Computed values

RuNi3Si8 [Pm-3m]; PET-OMat-S (machine-learned potential); volume per atom 13.8 Å^3/atom
CuLiCo2O8 [Immm]; DFT (PBE); volume per atom 9.8 Å^3/atom